First-principles data

Sn$_4$ZrHfBa$_2$O$_{14}$ [C2, no. 5] by mBJ => hole mass (harmonic mean over directions) 2.362 m_e
FeCoPt$_4$Ni$_2$ intermetallic [I4/mmm, no. 139] by MACE-MPA-0 (machine-learned potential) => volume 13.6 Å³/atom
(111)-oriented L12 titanium trialuminide surface, 9.1 Å film by LDA => density of states within about 0.2 eV of the Fermi level 0.419 states/eV per atom
Ru2Co3Al5 [P4/mmm] by r2SCAN => volume 12.1 Å³/atom